r2SCAN+rVV10 gives the reaction O-ZrCl3* + H2O → O-ZrCl2(OH)* + HCl (co-reactant's ligand exchange; following O-H* + ZrCl4 → O-ZrCl3* + HCl; the grafted Zr is bonded to one O and two OH of the surface) on hydroxylated α-Al₂O₃(0001) surface with 15.3 nm⁻² of bridging OH (1.37 nm² surface cell) a length of the newly formed Zr–O bond in the product of 1.98 Å.
r2SCAN+rVV10 predicts that the reaction O-H* + ZrCp(NMe2)3 → O-Zr(C5H5)(NMe2)2* + HNMe2 (first ligand exchange) on hydroxyl-covered β-Ga₂O₃(010) surface bearing 5.8 terminal and 5.8 bridging OH groups nm⁻² (surface cell area 1.37 nm²) has a Zr-O bond length of the newly formed bond in the product of 1.96 Å.